Calculated properties

With DFT-r2SCAN, we obtain for KCmW2O8 (space group C2/c) a ΔE_f of -2.71 eV/atom.

Calculations on Rh4SiSb3 (space group Pm) with DFT-r2SCAN yield a ΔE_f of -0.57 eV/atom.

Calculations on Ag2LiPS4 (space group I-4) with DFT-r2SCAN yield a ΔE_f of -0.53 eV/atom.

Calculations on CsAlS3 (space group Cc) with r2SCAN+rVV10 yield a ΔE_f of -1.22 eV/atom.

Calculations on GaAgCaSr (space group Amm2) with DFT-r2SCAN yield a ΔE_f of -0.34 eV/atom.

With DFT-r2SCAN, we obtain for Zn2B2O5 (space group P-1) a ΔE_f of -2.16 eV/atom.

Calculations on Zn2KCsCl6 (space group C2/c) with r2SCAN+rVV10 yield a ΔE_f of -1.80 eV/atom.

With DFT-r2SCAN, we obtain for Al8Mn4Ho (space group I4/mmm) a ΔE_f of -0.37 eV/atom.

Calculations on vanadium metal (space group P63/mmc) with DFT-r2SCAN yield a ΔE_f of 0.10 eV/atom.

Calculations on Ca2NbN3 (space group C2/c) with DFT-r2SCAN yield a ΔE_f of -1.41 eV/atom.

With r2SCAN+rVV10, we obtain for CuAg2KTe2 (space group C2/m) a ΔE_f of -0.40 eV/atom.

With DFT-r2SCAN, we obtain for In4IrBa (space group Pmma) a ΔE_f of -0.48 eV/atom.

Calculations on CuNiTeO6 (space group P42nm) with r2SCAN+U yield a ΔE_f of -0.90 eV/atom.

With r2SCAN+rVV10, we obtain for PdBa4 (space group I4/mmm) a ΔE_f of -0.25 eV/atom.

Calculations on Zn3Rh2Sr3 (space group Pnma) with DFT-r2SCAN yield a ΔE_f of -0.37 eV/atom.

With DFT-r2SCAN, we obtain for SrMgAg2 (space group R-3m) a ΔE_f of -0.23 eV/atom.